Calculated properties

## NbSnPtS6 (space group P3m1), neutral S vacancy (site 2 of 6), 36-atom cell, from the pure elements
rVV10 results
E_form: 1.38 eV

## NiAu2Zn (space group P4/mmm), neutral Au-on-Zn antisite, 32-atom cell, from the pure elements
N12 results
remark: doubtful: it includes the strain energy of another functional's geometry
E_form: 1.02 eV

## Ba3LaRu2O9 (space group P63/mmc), neutral Ru-on-Ba antisite (9-fold site), 30-atom cell, from the pure elements
r²SCAN results
E_form: 8.31 eV

## orthorhombic NbW2TiO8 (space group Pmmm, No. 47), neutral vacancy on the tungsten sublattice (site 2 of 2), 36-atom host supercell, chemical potentials taken from the elemental phases
r²SCAN results
E_form: -0.55 eV

## tetragonal GaNi4Fe3 (space group I4/mmm, No. 139), neutral antisite gallium on the iron sublattice (next to 4 Ga and 8 Ni), 32-atom host supercell, chemical potentials taken from the elemental phases
PET-OMat-S (machine-learned potential) results
E_form: -0.21 eV

## Sc3In3Al2N8 (space group P3m1), neutral Al interstitial, 32-atom cell, from the pure elements
DFT-LDA results
remark: doubtful: it includes the strain energy of another functional's geometry
E_form: 3.52 eV

## Pb5CdSe3Te3 (space group P1), neutral Cd-on-Te antisite (next to 6 Pb), 24-atom cell, from the pure elements
r²SCAN results
E_form: 2.45 eV

## orthorhombic Ga4PdPt3Ba2 (space group C222, No. 21), neutral vacancy on the gallium sublattice (site 2 of 3), 30-atom host supercell, chemical potentials taken from the elemental phases
PET-MAD-S 1.6 (machine-learned potential) results
E_form: 1.53 eV

## tetragonal ordered Ga0.2Al0.8Sb (space group I-4, No. 82), neutral copper in an interstitial position, 30-atom host supercell, chemical potentials taken from the elemental phases
r²SCAN results
remark: doubtful: it includes the strain energy of another functional's geometry
E_form: 1.80 eV

## monoclinic ZnCd7S2Se6 (space group Pm, No. 6), neutral vacancy on the selenium sublattice (site 5 of 6), 32-atom host supercell, chemical potentials taken from the elemental phases
HSE results
E_form: 3.16 eV

## cubic Al12V (space group Im-3, No. 204), neutral vacancy on the aluminum sublattice, Al-rich limit, 52-atom supercell
GGA-PBEsol results
remark: doubtful
E_form: 1.57 eV

## AuIn (space group P21/m), neutral In vacancy, 24-atom cell, Au-rich
MACE-MPA-0 (machine-learned potential) results
E_form: 0.49 eV

## tetragonal IrTa8 (space group I4/mmm, No. 139), neutral vacancy on the tantalum sublattice (14-fold site), Ta-rich limit, 27-atom supercell
r²SCAN results
E_form: 3.77 eV

## trigonal TiHfSi (space group P31m, No. 157), neutral vacancy on the silicon sublattice (next to 6 Hf and 3 Ti), 27-atom host supercell, chemical potentials taken from the elemental phases
optB88-vdW results
remark: doubtful: it includes the strain energy of another functional's geometry
E_form: 3.89 eV

## tetragonal Zn9CuRu2 (space group P4/mmm, No. 123), neutral antisite ruthenium on the zinc sublattice (site 3 of 4), 48-atom host supercell, chemical potentials taken from the elemental phases
PET-MAD-S 1.6 (machine-learned potential) results
E_form: 1.06 eV

## orthorhombic Al7As4Sb3 (space group Imm2, No. 44), neutral antisite aluminum on the arsenic sublattice (site 2 of 2), 28-atom host supercell, chemical potentials taken from the elemental phases
HSE results
remark: doubtful: it includes the strain energy of another functional's geometry
E_form: 3.88 eV

## hexagonal CuPdLa2Ge2 (space group P-6m2, No. 187), neutral vacancy on the copper sublattice, 24-atom host supercell, chemical potentials taken from the elemental phases
SG4 results
remark: doubtful: it includes the strain energy of another functional's geometry
E_form: 1.14 eV

## BaPtP2 (space group P2/m), neutral P vacancy, 32-atom cell, from the pure elements
optPBE-vdW results
remark: doubtful: it includes the strain energy of another functional's geometry
E_form: 1.87 eV

## tetragonal IrLaCa2Sr (space group P4/mmm, No. 123), neutral vacancy on the calcium sublattice (site 2 of 2), 30-atom host supercell, chemical potentials taken from the elemental phases
HSE results
remark: doubtful: it includes the strain energy of another functional's geometry
E_form: 1.34 eV

## hexagonal W2Ta3N5 (space group P-6m2, No. 187), neutral vacancy on the tantalum sublattice (site 1 of 2), 40-atom host supercell, chemical potentials taken from the elemental phases
HSE results
remark: doubtful: it includes the strain energy of another functional's geometry
E_form: 1.37 eV

## ZrNbCN (space group Pmm2), neutral Zr vacancy (next to 4 C and 2 N), 32-atom cell, from the pure elements
PET-OMat-S (machine-learned potential) results
E_form: 4.82 eV

## tetragonal AlCd2LiSe4 (space group I-4, No. 82), neutral vacancy on the aluminum sublattice, 40-atom host supercell, chemical potentials taken from the elemental phases
GGA-PBEsol results
E_form: 5.31 eV

## Nb2Ru (space group I4/mmm), neutral Ru vacancy, 27-atom cell, Ru-rich
SOGGA results
remark: doubtful: it includes the strain energy of another functional's geometry
E_form: 2.67 eV

## monoclinic Ni4CoSi10 (space group C2/m, No. 12), neutral antisite cobalt on the silicon sublattice (site 1 of 5), 45-atom host supercell, chemical potentials taken from the elemental phases
GGA-PBEsol results
E_form: 0.11 eV

## tetragonal SnIr2U2 (space group P4/mbm, No. 127), neutral vacancy on the uranium sublattice, 30-atom host supercell, chemical potentials taken from the elemental phases
r²SCAN results
remark: doubtful
E_form: 3.11 eV

## Cd5Zn3Se8 (space group P3m1), neutral Se vacancy (site 1 of 8), 48-atom cell, from the pure elements
SevenNet-l3i5 (machine-learned potential) results
remark: doubtful: this method may have relaxed the cell to another structure than the given one
E_form: 2.45 eV

## Cd2BiAsO6 (space group Cmc21), neutral Bi-on-Cd antisite, 40-atom cell, from the pure elements
r²SCAN+D3(BJ)-ATM results
E_form: 1.89 eV

## monoclinic AgAu2Pd6 (space group C2/m, No. 12), neutral vacancy on the silver sublattice, 36-atom host supercell, chemical potentials taken from the elemental phases
optB88-vdW results
remark: doubtful: it includes the strain energy of another functional's geometry
E_form: 1.09 eV

## hexagonal Al2Cu3Y (space group P6/mmm, No. 191), neutral nitrogen in an interstitial position, 36-atom host supercell, chemical potentials taken from the elemental phases
r²SCAN+SOC results
remark: doubtful: it includes the strain energy of another functional's geometry
E_form: -0.80 eV

## rhombohedral CaSrNI (space group R3m, No. 160), neutral vacancy on the strontium sublattice, 28-atom host supercell, chemical potentials taken from the elemental phases
HSE results
remark: doubtful: it includes the strain energy of another functional's geometry
E_form: 4.40 eV

## ZrCu7Al5 (space group Cm), neutral Al vacancy (next to 4 Al, 6 Cu and 2 Zr), 26-atom cell, from the pure elements
r²SCAN+SOC results
remark: doubtful: it includes the strain energy of another functional's geometry
E_form: 2.42 eV

## ZrTiCu2Si4 (space group P4mm), neutral Si interstitial, 32-atom cell, from the pure elements
PET-OMAD-S (machine-learned potential) results
E_form: 1.30 eV